HfZr, (11-20) film, around 8 angstroms thick, outermost hafnium swapped out for gallium / DFT (r2SCAN) / E_vac − E_F 3.55 eV
In in Im-3m / LDA+SOC / DOS within ~0.2 eV of E_F 0.471 states/eV per atom / average v_F 14.50 10⁵ m/s
KTlAg6Se4 in Cm / LAK / mixing energy relative to KAg3Se2 and TlAg3Se2 in the C2/m structure -0.263 meV atom⁻¹
SnO2 in P3_221, (0001) surface, film 8.3 angstroms in thickness / DFT (PBE) / electron affinity (EA) 5.51 eV [experimental value: SnO2 (P42/mnm): electron affinity 4.45 eV]
SrSbBr in Fdd2, (100) surface, 3.7 Å film / DFT (PBEsol) (remark: doubtful: the cells may differ in a second way, such as a distortion that only some of them made, so their differences needn't come from the stated change) / γ_surf -0.11 J m-2
Cs2Pd3Se4 in Fmmm / DFT (PBE) / mean atomic volume 31.1 Å^3/atom
α-SnO in P4/nmm, sheet, 1L / DFT (LDA) / ionisation energy 5.43 eV [experimental value: SnO (P4/nmm): ionisation energy 4.65 eV (film, p-type, measured in air, photoelectron spectroscopy in air)]
NbW2S3Se3, neutral vacancy on the Se sublattice (next to 3 W) in a sheet, 27-atom simulation cell / DFT (PBEsol) (remark: doubtful) / E_vac − E_F 5.53 eV